Simulation summary

DFT (PBEsol) predicts that tetragonal AgAsMnTe4Zn (I-4, #82) (remark: doubtful) has an electron effective mass m* of 2.89 m0.
hybrid DFT (HSE06) predicts that tetragonal Cu2MgS4Sn (P-42m, #111) has a computed VBM–CBM gap of 1.39 eV. In the lab, Cu2MgS4Sn (I-42m) shows a band gap of 1.6 eV.
GLLB-SC predicts that tetragonal Mg2Se2TeZn (I-4m2, #119) has a computed minimum direct energy gap of 3.025 eV.
PET-MAD-S 1.6 (machine-learned potential) gives trigonal H6MgPbSr (P3m1, #156) a GH of 16.15 GPa, a Hill Young's modulus EH of 41.13 GPa, a single-crystal elastic constant C11 of 53.19 GPa, a single-crystal elastic constant C12 of 20.75 GPa, a single-crystal elastic constant C13 of 15.19 GPa and a single-crystal elastic constant C33 of 64.09 GPa.
DFT (PBEsol) predicts that monoclinic BiPSiZn (Cc, #9) has a calculated density of 5.859 g/cc, an average nearest-neighbor distance of 2.389 Å, a lattice parameter along the a axis of 8.212 Å, a lattice parameter b of 8.238 Å, a lattice parameter c of 6.838 Å and an angle β between the conventional lattice vectors a and c of 125.2 °.
PET-MAD-S 1.6 (machine-learned potential) gives orthorhombic As2BaCaSn (Cmc21, #36) a heat of formation of -1.04 eV per atom.
hybrid DFT (HSE06) predicts that tetragonal ordered Hf0.5Zr0.5SiO4 (P-42m, #111) has a volume per atom of 10.2 Å³/atom.
r2SCAN+rVV10 predicts that monoclinic C2H8MnN2O4Te2 (P21/c, #14) (at a pressure of 8 GPa) has a lattice parameter along the a axis of 7.097 Å, a lattice parameter b of 9.554 Å, a lattice parameter c of 6.051 Å, a calculated density of 3.591 g/cc and an average nearest-neighbor distance of 1.181 Å.
WC gives orthorhombic ordered PbS0.5Te0.5 (Pmc21, #26) a computed minimum direct energy gap of 1.199 eV.
DFT-LDA gives tetragonal ordered HfGe0.5Si0.5O4 (P-4m2, #115) a directionally averaged hole effective mass (harmonic mean) of 3.443 m0.
BLYP predicts that cubic BaKP (F-43m, #216) has a heat of formation of -0.94 eV per atom.
r2SCAN+rVV10 predicts that tetragonal ordered Mn3Si0.5Ge0.5C (I-42m, #121) (+2% equibiaxial strain in (001)) has a net spin moment of 1.49 μB/atom.